First-principles data

FeNi2Ga [I4/mmm], on the lattice of FePt2Ga by DFT (PBEsol) => orbital magnetic moment of the most magnetic element 0.084 μB
FePdCu2 [I-4m2] by DFT (PBEsol) => orbital magnetic moment of the most magnetic element 0.084 μB, polycrystalline shear modulus in the Voigt-Reuss-Hill approximation 61.16 GPa, E_Hill 164.8 GPa, C11 218.1 GPa, C12 165.7 GPa, C13 154.0 GPa
MnCoFe2 [P4/mmm] by DFT (PBEsol) => orbital magnetic moment of the most magnetic element 0.049 μB
WMn2Al [P4/mmm], on the lattice of WMn2In by DFT-LDA => orbital magnetic moment of the most magnetic element 0.032 μB
MoRuCoAl [Pmmm], on the lattice of TaRuCoAl by BEEF-vdW => orbital magnetic moment of the most magnetic element 0.064 μB
FeCo2Ni [I-4m2], +0.8% biaxial strain in the (001) plane by DFT-LDA => orbital magnetic moment of the most magnetic element 0.054 μB, E_strain 0.961 meV atom⁻¹, average in-plane stress (tensile positive) 2.093 GPa
Ti2MnFe [Pm-3m] by r2SCAN meta-GGA (remark: doubtful) => orbital magnetic moment of the most magnetic element 0.015 μB, ΔE vs. Fm-3m order -11.46 meV atom⁻¹, polycrystalline Poisson's ratio ν (Hill average) 0.115, polycrystalline longitudinal sound velocity 5.363 km s⁻¹, transverse wave speed cT in a polycrystalline solid 3.537 km s⁻¹, ΘD (elastic) 489.4 K
Fe2CrCSn [P4/mmm], +1% biaxial strain in the (001) plane by r2SCAN meta-GGA (remark: doubtful) => orbital magnetic moment of the most magnetic element 0.048 μB, E_strain 3.008 meV atom⁻¹, average in-plane stress (tensile positive) 3.365 GPa